Crystal; Space group; Method; Result
C8H8ClCuN2; No. 2; r2SCAN+rVV10; "[011] hole mass 1.3 m₀; effective hole mass along a direction tilted 6° from the normal to the b–c plane 43 m₀"
Nb3Sb3O13; No. 8; r2SCAN meta-GGA; "hole mass along the b-axis 1.1 m₀; m_h at 6° to [100] 1.6 m₀; hole effective mass at 6 degrees from the direction perpendicular to the ab plane 17 m₀"
AgPt(SO4)2; No. 12; r2SCAN meta-GGA; "effective mass of holes in a direction inclined at 14° to [101] 1.7 m₀; hole mass along the b-axis 2.9 m₀; effective mass of holes in a direction inclined at 22° to [10−1] 3.4 m₀"
Ba2Nb2O7; C2/m; r2SCAN meta-GGA; "m_h at 13° to [100] 2.6 m₀; hole effective mass at 13 degrees from the direction perpendicular to the ab plane 3.1 m₀; hole mass along the b-axis 10 m₀"
Sn5TeSe4; I4; r2SCAN+rVV10; "ab-plane hole mass 0.26 m₀; c-axis hole mass m_h,c 0.50 m₀"
BePuO4(OH); No. 15; r2SCAN meta-GGA; "effective mass of holes at 6° to the c-axis 2.0 m₀; hole mass along the b-axis 3.5 m₀; effective hole mass along a direction tilted 6° from the normal to the b–c plane 9.0 m₀"
Tl2CeNpSe4; P2/m; r2SCAN+rVV10; hole mass along the b-axis 25 m₀
CaTmAgTe3; No. 11; r2SCAN+rVV10; "hole mass along the b-axis 0.18 m₀; hole effective mass perpendicular to the bc plane 1.1 m₀; c-axis hole mass m_h,c 2.3 m₀"